- Hf6PdCu (space group C2/m), Ag substituting for Cu, 1 in 4: HSE06 density of states within about 0.4 eV of the Fermi energy 0.724 states/eV per atom
- CsCl-type MnPd, Ni dopant on a Pd site, 1 in every 16 substituted: PBEsol lattice constant a 3.040 Å, avg. dopant–NN distance (8 neighbors) 2.559 Å, relative change in mean atomic volume -1.048 %
- ZrMo2B4 (space group Immm): SevenNet-0 (machine-learned potential) VRH shear modulus G 78.42 GPa, Young's modulus (Voigt–Reuss–Hill average) 213.9 GPa, VRH Poisson's ratio 0.364, longitudinal wave velocity of the polycrystalline aggregate 6.970 km/s, v_t (polycrystal) 3.227 km/s, elastic Debye temperature θ_D 497.7 K
- MnFeGa (space group I4mm), (110) facet, film thickness 7.3 Å: HSE06 (remark: doubtful: the result may owe much to the strain of another method's geometry) vacuum work function 4.34 eV
- RbSbF3Br (space group P-1), (010) facet, film thickness 6.8 Å: HSE06 calculated minimum direct band gap 5.128 eV
- MgVI4 (space group P2/m), sheet, 1 layer: MS1 highest spin moment of any atom 2.653 μB
- RuRh2Pt6 (space group C2/m), (010) facet, film thickness 5.8 Å: PBEsol density of states within about 0.2 eV of the Fermi energy 1.746 states/eV per atom
- Y5Si3 (space group I4/mcm), neutral Y vacancy (8-fold site), 32-atom supercell, Y-rich conditions: r2SCAN formation enthalpy 1.75 eV
- W4Cr5 (space group I4/mmm), (100) surface, 8.9 Å film: r2SCAN+rVV10 vacuum work function 4.17 eV
- dimolybdenum phosphide (Mo2P) (space group I4/mcm): r2SCAN+rVV10 calculated band gap 0.00 eV
- InAl2NP2 (space group Imm2): HSE06 calculated band gap 1.72 eV
- HfZr2TiO8 (space group Imm2): HSE06 calculated band gap 4.18 eV